Crystal & Symmetry & Case & Method & γ$_{surf}$ [J m⁻²] \\
\hline
W3Cr5 & Amm2 & (111) surface & r2SCAN & 2.98 \\
(01$\bar{1}$2) Mg$_3$Nb$_6$O$_{11}$ surface & P$\bar{3}$m1, No. 164 & - & r2SCAN & 1.76 \\
(001) ZrVGe surface & I4/mmm, No. 139 & - & r2SCAN & 1.84 \\
(011) ScMg$_3$Au$_2$ surface & Pmc2$_1$, No. 26 & - & r2SCAN & 1.07 \\
NaSbP2S6 & P21 & (10-2) surface & r2SCAN+rVV10 & 0.28 \\
(112) CdIn$_2$SnN$_4$ surface & I$\bar{4}$2m, No. 121 & - & r2SCAN & 1.73 \\
(131) Tb$_2$Ni$_2$Al surface & Cmmm, No. 65 & no spin & r2SCAN & 1.38 \\
(121) HfAu$_2$ surface & Immm, No. 71 & - & r2SCAN & 1.57 \\
(211) CeRh$_2$Au surface & P4/mmm, No. 123 & - & r2SCAN & 1.49 \\
β-GaO(OH) & Pmn21 & (120) surface & r2SCAN+rVV10 & 1.20 \\
(011) Ba$_3$SrRu$_2$O$_9$ surface & C2/c, No. 15 & - & r2SCAN+rVV10 & 1.19 \\
(010) ScInN$_2$ surface & Pna2$_1$, No. 33 & - & r2SCAN & 1.60 \\